Within r2SCAN, Ca$_{3}$Hf$_{3}$MoN$_{8}$ in R-3m is found to have an electron density of states mass of 0.40 m_e, an effective density of conduction states at 300 K of 6.3e+18 per cm³, a distance to the next conduction band of 0.37 eV, a hole mass of 0.51 m_e, a hole density of states mass of 0.98 m_e and an effective density of valence states at 300 K of 2.4e+19 per cm³.
Within r2SCAN, CaRh$_{2}$O$_{4}$ in Fd-3m is found to have an electron density of states mass of 3.5 m_e, an effective density of conduction states at 300 K of 1.6e+20 per cm³, a distance to the next conduction band of 0.00 eV, a hole mass of 3.2 m_e, a hole density of states mass of 7.1 m_e and an effective density of valence states at 300 K of 4.7e+20 per cm³.
Within r2SCAN+rVV10, C$_{10}$H$_{16}$Cl$_{2}$N$_{4}$O$_{3}$ in P-1 is found to have an electron density of states mass of 10 m_e, an effective density of conduction states at 300 K of 8.1e+20 per cm³, a distance to the next conduction band of 0.03 eV, a hole mass of 10 m_e, a hole density of states mass of 12 m_e and an effective density of valence states at 300 K of 1e+21 per cm³.
barite-type europous sulfate was studied in r2SCAN, where its electron density of states mass equals 0.31 m_e, its effective density of conduction states at 300 K equals 4.4e+18 per cm³, its distance to the next conduction band of its spin equals 0.54 eV, its distance to the conduction bottom of the other spin equals 0.40 eV and its distance to the next valence band of its spin equals 0.00 eV.